Calculated properties

Crystal	Space group	Method	PBE band gap including spin–orbit coupling [eV]
rhombohedral CsGeBr3	R3m	PBE with spin-orbit coupling	0.93